First-principles data

formula, symmetry, case, observed, method, remark, formation energy per atom [eV/atom]
Y5PtSe4 (yttrium platinum selenide), No. 139, -, -, SOGGA, doubtful: it includes the strain energy of another functional's geometry, -1.66
Fe7Ir, I4/mmm, -, -, r2SCAN, -, -0.09
Ti4MnAu3 intermetallic, No. 123, -, -, MS0, -, -0.56
ZnCdGe2O6, R3, -, -, PBEsol, -, -1.52
WMoS4, Pc, "sheet, 1 layer", -, rev-vdW-DF2, -, -0.94
Ba4Pt4In2SnPbGe8, No. 107, -, -, HSE06, -, -0.65
BeGeN2, No. 122, -, -, PBEsol, -, -0.74
HfTaS3Se, Pm, "sheet, 1 layer", -, r2SCAN, doubtful: it includes the strain energy of another functional's geometry, -1.39
TaCoAl intermetallic, No. 189, -, -, MACE-MPA-0 (machine-learned potential), -, -0.38
VRu3Si2 (vanadium ruthenium silicide), No. 123, -, -, rMS-RPBEl, doubtful: it includes the strain energy of another functional's geometry, -0.60
Cu2SnTeS2, No. 9, -, -, LDA, doubtful: it includes the strain energy of another functional's geometry, -0.26
CdHg3Te4, I-42m, -, -, r2SCAN, -, -0.28
SrRh2Ga2, Fddd, -, -, PET-OMat-S (machine-learned potential), -, -0.68
Rb2InBiBr5Cl, No. 1, -, -, PET-MAD-S 1.6 (machine-learned potential), -, -1.46
PdWP2, P63/mmc, -, -, r2SCAN, -, -0.41
Pd2Au6Al, C2/m, -, -, HSE06, doubtful: it includes the strain energy of another functional's geometry, -0.27
Cu6Zn, R-3, -, -, r2SCAN, -, -0.04
Ca2Ir2GaAl, C2/c, -, -, r²SCAN+D3(BJ)+SOC, doubtful: it includes the strain energy of another functional's geometry, -0.64
Bi4S3O3, No. 9, -, -, MACE-MPA-0 (machine-learned potential), -, -0.78
orthorhombic Cu2GeSe3, No. 44, -, "formation enthalpy = -173.9 kJ/mol (298 K, EMF)", MACE-MPA-0 (machine-learned potential), -, -0.25
TiV2Si6, C222, -, -, HSE06, doubtful: it includes the strain energy of another functional's geometry, -0.54
GaAl2P3 (gallium aluminum phosphide), No. 36, -, -, PBEsol, -, -0.52
Zr2Sn3S5Se5, No. 8, -, -, HSE06+D3(BJ), doubtful: it includes the strain energy of another functional's geometry, -0.93
Ta3Mo4, R-3m, -, -, PET-MAD-S 1.6 (machine-learned potential), -, -0.19